Calculated properties

HSE06 on r²SCAN geometries predicts that a Zn atom (bonded to 3 O at 1.91 to 1.95 Å) in low-density a-InGaZnO₄ model with ρ = 4.75 g·cm⁻³ (defect-free, quenched sample 8) (remark: such values missed their lab check; a learned potential made the glass) has a quadrupole coupling C_Q of ⁶⁷Zn of 46.1 MHz.

ωB97M-V//ωB97X-D3(BJ) gives the gas-phase ion-pair formation e⁻ + Ru(CO)3(CNMe) → Ru(CO)3⁺ + CNMe⁻ (as loosely held pieces) + e⁻ (CNMe: methyl isocyanide) (remark: not checked against measurements; far from the other functionals) a thermochemical threshold energy at 0 K of 9.27 eV.

transition-state theory on RPBE predicts that a single Ru adatom at an A step (with a square microfacet) of Co(0001) (remark: the same calculation in r2SCAN+rVV10 missed its lab check on barriers) has a rate per path of descending the step by a hop (25 °C) of 0.57 s⁻¹, a rate per path of descending the step by a hop (100 °C) of 190 s⁻¹, a rate per path of descending the step by a hop (250 °C) of 140000 s⁻¹ and a rate per path of descending the step by a hop (400 °C) of 5.3e+06 s⁻¹.

harmonic transition-state theory on r²SCAN+rVV10//rev-vdW-DF2 predicts that SiCl₂* → SiCl* + Cl* on Ru(0001) (remark: the same calculation in rev-vdW-DF2 missed its lab check on barriers) has a log10 of the forward rate constant in s⁻¹ (200 °C) of 11.9, a log10 of the forward rate constant in s⁻¹ (300 °C) of 12.0, a log10 of the forward rate constant in s⁻¹ (400 °C) of 12.1, a log10 of the backward rate constant in s⁻¹ (300 °C, per site at unit coverages) of 4.2 and a log10 of the reaction probability per collision from the gas (300 °C) of 0.0.

r²SCAN+rVV10 predicts that H₂O adsorbed at the bare (1̄11) face of monoclinic ZrO₂ (coverage 0.75 per nm², intact) (remark: at best metastable, as a reacted form is lower in r2SCAN+rVV10) has an adsorption energy (negative if bound) of -1.34 eV.

HSE06-D3(BJ)//r²SCAN+rVV10 predicts that the reaction O-H* + HfCpCl3 → O-HfCl3* + CpH (HfCpCl3 = trichloro(cyclopentadienyl)hafnium) on β-Si₃N₄(0001) surface with OH and NH densities of 6.0 and 6.0 nm⁻², respectively (1.50 nm² cell) (remark: not checked against measurements; the slab has a lower form) has a reaction energy (from the separated reactants to the adsorbed products) of -0.58 eV, a reaction energy (from the separated reactants to the separated products) of -0.02 eV and a desorption energy of the gaseous product of 0.56 eV.

ωB97X-D3(BJ) predicts that gaseous Ru(allyl)I(CO)2⁺ (doublet, cation of: (allyl)dicarbonyliodoruthenium) has a shortest Ru-C distance (center to ligand) of 1.828 Å, a longest Ru-C distance (center to ligand) of 2.213 Å, a Ru-I distance of 2.516 Å, a C-Ru-C angle of 90 degrees, a smallest C-Ru-I angle of 95 degrees and a largest C-Ru-I angle of 103 degrees.

LAK on r²SCAN geometries predicts that a Ga atom (neighbours O at 1.84, 1.90, 1.99, 2.05 and 2.32 Å; H at 1.95 Å; nearest metal Zn at 2.74 Å; 1.95 Å from the defect) at interstitial H (charge 0; as H on metal; nearest metals Zn at 1.8 Å, Ga at 1.9 Å, Ga at 2.8 Å, Ga at 2.8 Å and Zn at 3.1 Å) in In-Ga-Zn oxide (amorphous, 1:3:2 metal atomic ratio) (remark: a learned potential made the glass; this form is never the stable one in HSE06) has a net s spin on the atom (in its PAW sphere) of -0.010 electrons, a net p spin on the atom (in its PAW sphere) of 0.000 electrons and a net d spin on the atom (in its PAW sphere) of 0.019 electrons.

r2SCAN meta-GGA gives RuAl (ruthenium monoaluminide) (space group #221) (in shear on (001) along [100], other stresses relaxed) (remark: past the first instability in r2SCAN) a strain energy (at 17.5% shear strain) of 158.3 meV/atom, a strain energy (at 21% shear strain) of 220.1 meV/atom, a strain energy (at 24.5% shear strain) of 288.4 meV/atom, a strain energy (at 28% shear strain) of 360.7 meV/atom and a strain energy (at 31.5% shear strain) of 434.2 meV/atom.

rev-vdW-DF2 gives an adatom of Na on free-standing monolayer 2H-MoS2 a most stable charge with Fermi level in mid gap of 1 e.

r²SCAN on r²SCAN+rVV10 geometries gives a C atom (bonded to O and 2 C; one of 6 alike) of gaseous tris(acetylacetonato)indium (In(acac)3) (isolated molecule) a Bader charge of C (ground state) of 0.77 e and a Bader charge of C (with the core hole, counting its charge) of -0.35 e.

r²SCAN + T-matrix and Boltzmann transport gives Y on the Mg site in rocksalt magnesium monoxide (charge +1, no free-carrier scattering, 1e20 defects/cm³) (remark: this method missed its lab check on dopants that give free carriers) a lattice thermal conductivity at 300 K (with only the defect's mass change) of 44.6 W/(m K).